{"formula": "CuAl₂ (copper dialuminide)", "sg": "No. 140", "case": "self-supporting film (orientation (100), thickness 0.8 nm), 8 atomic layers, both faces Al-terminated and cut 1.09 Å above the next Al layer, with 3.5 N atoms/nm² adsorbed in an ordered layer on the top face, 300 K, current along [010]", "xc": "RPBE on rescaled r²SCAN geometries", "remark": "not checked against measurements; partly reconstructed from the ideal cut", "ballistic conductance per width (Fermi level shifted by -0.2 eV) [G₀/nm]": 4.99, "ballistic conductance per width (Fermi level shifted by -0.1 eV) [G₀/nm]": 5.54, "ballistic conductance per width (Fermi level shifted by +0.1 eV) [G₀/nm]": 5.06, "ballistic conductance per width (Fermi level shifted by +0.2 eV) [G₀/nm]": 4.74}
{"formula": "TiSi (titanium monosilicide)", "sg": "No. 62", "case": "self-supporting film (orientation (001), thickness 1.75 nm), 28 atomic layers, both faces Si/Ti-terminated and cut 1.13 Å above the next Si/Ti layer, 300 K, current along [010]", "xc": "RPBE on rescaled r²SCAN geometries", "remark": "not checked against measurements", "ballistic conductance per width [G₀/nm]": 5.42, "ballistic conductance per cross-sectional area [×10¹⁵ S/m²]": 0.238, "ratio to the bulk's ballistic conductance per area": 0.943, "ratio to the bulk's conductivity (at the same constant relaxation time)": 0.613}